Calculated properties

zircon (ZrSiO4), vacancy–fluorine defect pair (V_O–F_O), ground-state configuration in each charge state by hybrid DFT (HSE06) (remark: its two charges lie on unlike sites or axes; not checked against measurements) -> defect level E(+1/-1) − Ev, hydrostatic strain with ΔV/V₀ = -1.5% 5.491 eV, defect level E(+1/-1) − Ev, hydrostatic strain with ΔV/V₀ = +1.5% 5.435 eV, Fermi level above EV at which the stable charge state changes between +1 and -1, with -2% biaxial strain in the (001) plane 5.503 eV, Fermi level above EV at which the stable charge state changes between +1 and -1, with +2% biaxial strain in the (001) plane 5.392 eV, thermodynamic transition level (+1/-1) relative to the valence band maximum, uniaxial stress along [100] giving -1% strain, energetically preferred orientation 5.483 eV, thermodynamic transition level (+1/-1) relative to the valence band maximum, uniaxial stress along [100] giving +1% strain, energetically preferred orientation 5.458 eV